{"compound": "6R-CaSi2", "space_group": "R-3m", "system": "Sr substituting for Ca, 1 in 8", "method": "r²SCAN", "density of states N(E) averaged over approximately EF ± 0.4 eV [states/eV per atom]": 0.146}
{"compound": "Nb2WMo4", "space_group": "Fmm2", "system": "Ta_Nb (next to 2 Mo, 4 Nb and 2 W), x_Ta = 25%", "method": "r²SCAN", "density of states N(E) averaged over approximately EF ± 0.4 eV [states/eV per atom]": 0.561}
{"compound": "Nb5W", "space_group": "Cmmm", "system": "W_Nb^× (next to 8 Nb), 24-atom simulation cell", "method": "r²SCAN", "density of states N(E) averaged over approximately EF ± 0.4 eV [states/eV per atom]": 1.127}
{"compound": "NbWGe2Si2", "space_group": "P4mm", "method": "r²SCAN+D3(BJ)", "density of states N(E) averaged over approximately EF ± 0.4 eV [states/eV per atom]": 0.244}
{"compound": "Pt3Cu2Al10", "space_group": "I4/mmm", "method": "HSE06", "density of states N(E) averaged over approximately EF ± 0.4 eV [states/eV per atom]": 0.309}
{"compound": "Ta10Ga6C", "space_group": "P-31m", "method": "r²SCAN", "density of states N(E) averaged over approximately EF ± 0.4 eV [states/eV per atom]": 0.428}
{"compound": "Zr3TiSb2As2", "space_group": "P3m1", "system": "Y_Zr (site 2 of 3), 1-in-12 replacement", "method": "r²SCAN", "density of states N(E) averaged over approximately EF ± 0.4 eV [states/eV per atom]": 0.400}
{"compound": "Sr6RhGa2", "space_group": "P31m", "system": "neutral Sr vacancy (12-fold site), 27-atom cell", "method": "BEEF-vdW", "density of states N(E) averaged over approximately EF ± 0.4 eV [states/eV per atom]": 0.732}
{"compound": "TiNbWAl5", "space_group": "P4/mmm", "system": "Ta_W, 1-in-4 replacement", "method": "r²SCAN", "density of states N(E) averaged over approximately EF ± 0.4 eV [states/eV per atom]": 0.470}
{"compound": "Sr3RuO6", "space_group": "R-3", "system": "V_O^× (site 2 of 2), 40-atom simulation cell", "method": "AM05", "density of states N(E) averaged over approximately EF ± 0.4 eV [states/eV per atom]": 0.364, "spin polarization near EF [%]": 84.91, "total magnetic moment per cell [Bohr magnetons]": 10, "largest on-site spin moment [Bohr magnetons]": 1.649}
{"compound": "CaTi2O4", "space_group": "Cmcm", "system": "Ba_Ca, 1-in-6 replacement", "method": "r²SCAN", "density of states N(E) averaged over approximately EF ± 0.4 eV [states/eV per atom]": 0.405}
{"compound": "AlB2-type ScB2", "system": "Mo_Sc, 1-in-18 replacement", "method": "r²SCAN+D3(BJ)+SOC", "density of states N(E) averaged over approximately EF ± 0.4 eV [states/eV per atom]": 0.250}
{"compound": "Pd7Sn4Pb4", "space_group": "Pm", "method": "PBEsol", "density of states N(E) averaged over approximately EF ± 0.4 eV [states/eV per atom]": 0.428, "formation energy referenced to the P2/m phases of Pd7Sn8 and Pd7Pb8 [meV per atom]": 15.49}
{"compound": "L12 TiCo3", "space_group": "Pm-3m", "system": "Ta_Ti, 1-in-8 replacement", "method": "r²SCAN", "remark": "doubtful", "density of states N(E) averaged over approximately EF ± 0.4 eV [states/eV per atom]": 0.755, "spin polarization near EF [%]": -87.35, "total magnetic moment per cell [Bohr magnetons]": 22.11, "largest on-site spin moment [Bohr magnetons]": 1.340}
{"compound": "BaYCuNiO5", "space_group": "P4mm", "system": "O_i^×, 36-atom simulation cell", "method": "N12", "density of states N(E) averaged over approximately EF ± 0.4 eV [states/eV per atom]": 0.352}
{"compound": "HfSb2", "space_group": "P4/nmm", "system": "Sb_Hf^×, 24-atom simulation cell", "method": "PBEsol", "density of states N(E) averaged over approximately EF ± 0.4 eV [states/eV per atom]": 0.383}
{"compound": "NbGe2", "space_group": "P6_422", "method": "HSE06", "density of states N(E) averaged over approximately EF ± 0.4 eV [states/eV per atom]": 0.291}
{"compound": "Ti4C3O", "space_group": "Cmmm", "system": "V_C^× (site 2 of 2), 32-atom simulation cell", "method": "r²SCAN", "density of states N(E) averaged over approximately EF ± 0.4 eV [states/eV per atom]": 0.326}
{"compound": "Al4N3P", "space_group": "P3m1", "system": "Ge substituting for P, 1 in 4", "method": "r²SCAN", "density of states N(E) averaged over approximately EF ± 0.4 eV [states/eV per atom]": 0.131}
{"compound": "Zr2Pt2Te2SSe5", "space_group": "Pm", "method": "MS0", "density of states N(E) averaged over approximately EF ± 0.4 eV [states/eV per atom]": 0.149}
{"compound": "Co3Pt2Cu3", "space_group": "Pmmm", "system": "Ag_Cu (next to 6 Co, 2 Cu and 4 Pt), 1-in-12 replacement", "method": "PBEsol", "density of states N(E) averaged over approximately EF ± 0.4 eV [states/eV per atom]": 1.125, "spin polarization near EF [%]": -68.03, "total magnetic moment per cell [Bohr magnetons]": 24.6, "largest on-site spin moment [Bohr magnetons]": 1.852}
{"compound": "MoCr2", "space_group": "Fd-3m", "system": "W_Cr, 1-in-16 replacement", "method": "r²SCAN", "density of states N(E) averaged over approximately EF ± 0.4 eV [states/eV per atom]": 1.196}
{"compound": "Zr3TiFe2As3", "space_group": "Amm2", "method": "PBEsol", "density of states N(E) averaged over approximately EF ± 0.4 eV [states/eV per atom]": 0.785, "spin polarization near EF [%]": -26.88, "Hill shear modulus [GPa]": 79.83, "isotropic Young's modulus in the Voigt–Reuss–Hill (VRH) scheme [GPa]": 205.4, "highest Γ-point phonon frequency of the simulation cell [cm-1]": 328.2, "largest on-site spin moment [Bohr magnetons]": 1.422}
{"compound": "HfNi9Si2", "space_group": "P4/mmm", "system": "V_Hf^×, 48-atom simulation cell", "method": "optB88-vdW", "density of states N(E) averaged over approximately EF ± 0.4 eV [states/eV per atom]": 0.790}